First-principles data

crystal & theory & remark & result \\
\hline
an O vacancy in amorphous InGaZnO4 (cooled at 3 K/ps) & HISS & a learned potential made the glass; not checked against measurements & standard deviation over samples of the long-range migration barrier from the deepest site, charge +2 0.19 eV \\
interstitial H in amorphous In-Zn-O with an In/Zn atomic ratio of 5/1 & r2SCAN meta-GGA & a learned potential made the glass; the activation energy is too high, to judge by measurements & standard deviation over samples of the long-range migration barrier from the deepest site, charge +1 0.12 eV \\
an O vacancy in amorphous In-Ga-Zn oxide (In:Ga:Zn = 1:4:1) & HSE06 (relaxed in HSE06) & a learned potential made the glass; not checked against measurements & standard deviation over samples of the long-range migration barrier from the deepest site, charge +2 0.35 eV \\
O-vacancy defect in a-In-Ga-Zn-O of metal composition In:Ga:Zn = 1:1:2 (atomic) & HISS & a learned potential made the glass; not checked against measurements & standard deviation over samples of the long-range migration barrier from the deepest site, charge +2 0.25 eV \\
O-vacancy defect in a-In-Ga-Zn-O of metal composition In:Ga:Zn = 4:1:1 (atomic) & HSE06 hybrid DFT & a learned potential made the glass; not checked against measurements & standard deviation over samples of the long-range migration barrier from the deepest site, charge +2 0.24 eV \\
O-vacancy defect in a-In-Ga-Zn-O of metal composition In:Ga:Zn = 4:2:3 (atomic) & HSE06 hybrid DFT & a learned potential made the glass; not checked against measurements & standard deviation over samples of the long-range migration barrier from the deepest site, charge +2 0.19 eV \\